First-principles data

| formula | case | method | remark | result |
|---|---|---|---|---|
| bond scission step SiH3Cl* → SiH2Cl* + H* on the Ni/Si-terminated (111) facet of NiSi decorated with Ni adatoms at 7.8 nm⁻² | 1.16 nm² cell | optB88-vdW//rev-vdW-DF2 | the same calculation in rev-vdW-DF2 missed its lab check on clean surfaces' barriers; an adsorbed state may be short-lived; it may split as it lands; the saddle is mainly another motion than the bond's breaking | reaction barrier measured from the adsorbed reactant 0.00 eV |
| CH3CH(CH3)OH* → CH3C(CH3)OH* + H* on Mo(110) already carrying 10.7 × 10¹⁴ CO/cm² | 1.12 nm² cell | RPBE//rev-vdW-DF2 | the barrier may be too high, as the path starts above the reactants' lowest state; the layer rearranges into a higher form than its reference, and a lower one may exist; the barrier may be too low, as DFT didn't follow the whole path; the reactant is unbound in this method, so this means little | reaction barrier measured from the adsorbed reactant 2.92 eV |
| dissociation of adsorbed SiCl4 into adsorbed SiCl3 and Cl on Co/Si-terminated CoSi(100) at a preadsorbed Si coverage of 13.7 nm⁻² | 1.17 nm² cell | r2SCAN+rVV10//rev-vdW-DF2 | the same calculation in rev-vdW-DF2 missed its lab check on clean surfaces' barriers; the saddle is mainly another motion than the bond's breaking; the slab's lower magnetic state isn't used | reaction barrier measured from the adsorbed reactant 0.70 eV; saddle-point energy with respect to the gaseous reactant 0.25 eV |
| reaction Ir(acac)(CO)2* → Ir(acac)(CO)* + CO* on Ir(211) precovered with 7.7 CO per nm² | 1.82 nm² cell, acac: acetylacetonate | RPBE//rev-vdW-DF2 | an adsorbed state may be short-lived; it may split as it lands; the reactant is unbound in this method, so this means little | reaction barrier measured from the adsorbed reactant 0.16 eV |
| CH3CH(CH3)OH* → CH3C(CH3)OH* + H* on Ru(0001) already carrying 5.9 × 10¹⁴ CH3/cm² | 1.02 nm² cell | optB88-vdW//rev-vdW-DF2 | the same calculation in rev-vdW-DF2 missed its lab check on clean surfaces' barriers | reaction barrier measured from the adsorbed reactant 1.28 eV; saddle-point energy with respect to the gaseous reactant 0.48 eV; change in transition-state energy from the clean surface, with both energies relative to the gas 0.52 eV |
| reaction Si2H6* → 2 SiH3* on Si-terminated MnP-type RhSi(011) (axes b < a < c) precovered with 12.6 Si per nm² | 1.58 nm² cell | RPBE//rev-vdW-DF2 | the search may have missed a lower arrangement of the layer; the reactant is unbound in this method, so this means little | reaction barrier measured from the adsorbed reactant 0.99 eV |
| splitting of surface-bound RhCl3 into surface-bound RhCl2 and Cl on the Al/Rh-terminated (110) face of RhAl already carrying 7.9 CH3 adsorbates per square nanometer | 1.01 nm² cell | rev-vdW-DF2 | this method missed its lab check on clean surfaces' barriers; an adsorbed state may be short-lived | reaction barrier measured from the adsorbed reactant 0.49 eV |
| Al(CH3O)Cl(ads) → AlCl(ads) + CH3O(ads) on Al-terminated ZrAl3-type ZrAl3(110) | - | optB88-vdW//rev-vdW-DF2 | the same calculation in rev-vdW-DF2 missed its lab check | reaction barrier measured from the adsorbed reactant 0.69 eV |
| Cu(C2H5)(ads) → Cu(C2H4)(ads) + H(ads) on Al/Cu-terminated θ-CuAl2(101) | - | r2SCAN+rVV10//rev-vdW-DF2 | the same calculation in rev-vdW-DF2 missed its lab check | reaction barrier measured from the adsorbed reactant 1.19 eV |
| the reaction HfCp2NCl* → HfCp2Cl* + N* on Hf/N-terminated HfN(100) | - | r2SCAN+rVV10//rev-vdW-DF2 | the same calculation in rev-vdW-DF2 missed its lab check; only an estimate, as no saddle converged | reaction barrier measured from the adsorbed reactant 2.54 eV |
| the reaction Si2H6* → SiH3SiH2* + H* on Ni-terminated δ-Ni2Si(100) (axes b < a < c) precovered with 5.7 Cl per nm² | 1.05 nm² cell | rev-vdW-DF2 | this method missed its lab check on clean surfaces' barriers; the layer rearranges into a higher form than its reference, and a lower one may exist; it may split as it lands; the barrier may be too high, as the path starts above the reactants' lowest state; the saddle has no imaginary mode on a rigid slab | reaction barrier measured from the adsorbed reactant 0.44 eV |
| the reaction C2H5* → C2H4* + H* on Al/Ru-terminated RuAl(110) | - | r2SCAN+rVV10//rev-vdW-DF2 | the same calculation in rev-vdW-DF2 missed its lab check; the slab's lower magnetic state isn't used | reaction barrier measured from the adsorbed reactant 0.11 eV |